Calculations on ordered Sr2Pd3ZnAl3.5Ga0.5 (I-42m) with BEEF-vdW (remark: doubtful: it includes the strain energy of another functional's geometry) yield an excess enthalpy over a mechanical mixture of P-4m2 Sr2Pd3ZnGa4 and P-4m2 Sr2Pd3ZnAl4 of 5.422 meV per atom.